At the r2SCAN level, an O atom (bonded to 1 In and 2 Ga; to 2 In and 2 Ga without the defect; 3.35 Å from the defect) at an O vacancy holding one H (charge -1; as H on metal; the missing O was bonded to 3 In and 1 Ga; nearest metals In at 1.7 Å, Ga at 2.2 Å, In at 2.2 Å, Ga at 2.5 Å and Ga at 3.5 Å) in amorphous In-Ga mixed oxide with a molar In-to-Ga ratio of 2:1 (remark: such values missed their lab check; a learned potential made the glass; metals trap two of the electrons, and in HSE06 such forms are almost never as stable as charge +1) shows a quadrupole coupling C_Q of ¹⁷O of 5.00 MHz and a field-gradient asymmetry η of 0.41.